Simulation summary

According to SCAN, Hf2CSe MAX phase has a calculated bandgap of 0.00 eV.
According to r2SCAN, Zr8In4Cd3Ga (space group I4/mmm, tetragonal) (-1% strain applied along the [001] axis) has a mean lateral strain ε_lat of 0.381 %.
At the PBEsol level, Co3Ni (space group P-6m2) (at 16 GPa) (remark: doubtful: differences from other cells or methods may come from unequal k-meshes, smearings or other settings) shows a spin-orbit-induced magnetic anisotropy energy (positive for an easy axis) of 0.016 meV per atom and a MAE per unit volume (positive for easy-axis anisotropy) of 0.264 MJ/m³.
At the HSE06 level, NaNbWO6 (space group P-421m, tetragonal) (+1% equibiaxial strain in (001), other strain components zero) shows a mean distance to the closest neighbouring atom of 1.913 Å, a shortest center-to-vertex distance in the Nb coordination polyhedron of 1.890 Å and a longest center-to-vertex distance in the Nb coordination polyhedron of 2.061 Å.